First-principles data

Calculations on CdMg6S7 in R3m with OFR2 yield a hole mass (harmonic mean over directions) of 0.666 m_e.